Computed values

[rVV10] C₁₀H₆F₆N₂O₂ in P1̄, under 6 GPa pressure (remark: doubtful: the cell isn't fully relaxed): calculated smallest direct gap = 2.843 eV
[DSH] InGa₅P₂As₄ in Pm: calculated smallest direct gap = 1.483 eV
[LDA] GeH₃Cl in Cmc2₁, under 1 GPa pressure: calculated smallest direct gap = 4.429 eV
[HSE06] CdZn₅Se₄Te₂ in P31m, (0001) biaxial strain, ε = -0.8%: calculated smallest direct gap = 1.901 eV, energy relative to the unstrained cell = 1.345 meV/atom, mean in-plane stress, positive in tension = -0.915 GPa